{"compound": "bare, distorted (100) surface of cubic TaN", "system": "surface Ta atom (bonded to 5 N, and to Cl of the adsorbate; 0.6 Å below the adsorbate-free surface's top heavy atom; one of 2 alike) beside intact adsorbed BCl3, surface coverage 0.65 nm⁻²", "method": "PBEsol ΔSCF on r2SCAN+rVV10 geometries", "remark": "its lab check passed, but had no case like this; the thin slab distorts; the surface is metastable, as it has a lower form; the slab is probably too thin, so it may be 0.4 eV off; a bond of the surface opens", "Ta 4f7/2 binding energy shift relative to the substrate peak [eV]": -0.18}
{"compound": "SiO2(101) (α-cristobalite, single SiOH: 4.9 nm⁻²)", "system": "Ta atom (bonded to 5 O, and to O of the surface) of intact adsorbed Ta(OMe)5, surface coverage 0.61 nm⁻²", "method": "r2SCAN ΔSCF on r2SCAN+rVV10 geometries", "remark": "not checked against measurements; less sure for a transition metal in a compound", "core-level Ta 4f7/2 binding-energy shift (relative to Ta bonded to 5 O in gaseous Ta(OMe)5) [eV]": -0.02, "initial-state part of the Ta 4f7/2 shift (relative to Ta bonded to 5 O in gaseous Ta(OMe)5) [eV]": 0.62, "final-state (screening) part of the Ta 4f7/2 shift (relative to Ta bonded to 5 O in gaseous Ta(OMe)5) [eV]": -0.64}